Computed values

r2SCAN gives GaO3Ru (No. 13) a formation enthalpy of -1.5 eV per atom.